Simulation summary

Mg2CdTe3 (space group Cc) was studied in r2SCAN+rVV10, where its largest eigenvalue of κ_lat (r2SCAN, phonon BTE, T = 300 K) equals 4.98 W/mK.
Within r²SCAN, SrCaGe (space group Pnma) is found to have a largest eigenvalue of κ_lat (r2SCAN, phonon BTE, T = 300 K) of 1.89 W/mK.
Y3InO6 (space group R-3) was studied in r²SCAN, where its largest eigenvalue of κ_lat (r2SCAN, phonon BTE, T = 300 K) equals 12.54 W/mK and its relative increase in r²SCAN κ_lat at T = 300 K on removing phonon-isotope scattering equals 0.03 %.
Ga2GeO5 (space group P-1) (temperature: 300) was studied in r²SCAN, where its largest eigenvalue of κ_lat (r2SCAN, phonon BTE, T = 300 K) equals 11.46 W/mK, its average LTC at 300 K excluding isotope scattering, from r2SCAN Boltzmann transport calculations equals 9.70 W/mK, its τ_4ph⁻¹/τ_tot⁻¹ for heat-carrying modes (r2SCAN-BTE, T = 300 K) equals 3.6 %, its κ-weighted median phonon MFP (r2SCAN, BTE, 300 K) equals 94.3 nm, its aa component of the lattice thermal conductivity tensor at 300 K (BTE with r2SCAN force constants) equals 8.34 W/mK and its κ_lat,b (300 K, BTE, r2SCAN) equals 10.45 W/mK.